r2SCAN predicts that CuO4S (space group C2/c, #15) (temperature: 600 K) has a phononic part of the thermal conductivity for heat flow along the crystallographic a axis of 3.6 W m-1 K-1, a b-direction phonon thermal conductivity k_ph of 1.2 W m-1 K-1 and a c-axis phonon thermal conductivity k_ph of 2.6 W m-1 K-1. r2SCAN+rVV10 predicts that Zn2GeTe4 (space group I-42m) (at 600 K) has a lattice heat conductivity of 2.1 W m-1 K-1, a κ_lat without phonon-isotope scattering of 2.1 W m-1 K-1, a lattice thermal conductivity at a grain size of 100 nm of 1.4 W m-1 K-1, a lattice thermal diffusivity of 1.5 mm²/s, an isochoric heat capacity per unit volume of 1.36 MJ/(m³ K) and an anharmonic phonon line width in % of frequency (heat-capacity-weighted average) of 3.0.